Calculated properties

* tetragonal Mg$_5$PdAu$_4$ [P4/mmm, #123]: r2SCAN spectral reflectance R(λ) at 450 nm 80 %, spectral reflectance R(λ) at 550 nm 85 %, spectral reflectance R(λ) at 633 nm 86 %, spectral reflectance R(λ) at 650 nm 86 %